Computed values

1. δ-Pd2Al3, Fuchs–Sondheimer p = 0, no grain-boundary scattering, averaged over orientations: r2SCAN+SOC + a Boltzmann size-effect model (remark: not checked against measurements; its bulk resistivity comes from a calculation that missed its lab check) electrical resistivity as a 5 nm thin film at 295 K 20.2 micro-ohm cm, electrical resistivity as a 10 nm thin film at 295 K 13.9 micro-ohm cm, electrical resistivity as a 20 nm thin film at 295 K 10.3 micro-ohm cm, electrical resistivity as a 50 nm thin film at 295 K 7.95 micro-ohm cm
2. CaCu5-type YCu5, Fuchs–Sondheimer p = 0, no grain-boundary scattering, averaged over orientations: r2SCAN+SOC + a Boltzmann size-effect model (remark: not checked against measurements; its bulk resistivity comes from a calculation that missed its lab check) electrical resistivity as a 5 nm thin film at 295 K 20.9 micro-ohm cm, electrical resistivity as a 10 nm thin film at 295 K 15.5 micro-ohm cm, electrical resistivity as a 20 nm thin film at 295 K 12.6 micro-ohm cm, electrical resistivity as a 50 nm thin film at 295 K 10.9 micro-ohm cm
3. LiRuGa2 (Fm-3m), single-crystalline, (110) top surface, I ∥ [1-10], specularity parameter p = 0 at all surfaces: r2SCAN + a Boltzmann size-effect model (remark: not checked against measurements; its bulk resistivity comes from a calculation that missed its lab check) electrical resistivity as a 5 nm thin film at 295 K 30.2 micro-ohm cm, electrical resistivity as a 10 nm thin film at 295 K 26.5 micro-ohm cm, electrical resistivity as a 20 nm thin film at 295 K 24.8 micro-ohm cm
4. CaNi2Si2 (I4/mmm), Fuchs–Sondheimer p = 0, no grain-boundary scattering, averaged over orientations: r2SCAN + a Boltzmann size-effect model (remark: not checked against measurements; its bulk resistivity comes from a calculation that missed its lab check) electrical resistivity as a 5 nm thin film at 295 K 22.3 micro-ohm cm, electrical resistivity as a 10 nm thin film at 295 K 17.7 micro-ohm cm, electrical resistivity as a 20 nm thin film at 295 K 15.2 micro-ohm cm, electrical resistivity as a 50 nm thin film at 295 K 13.8 micro-ohm cm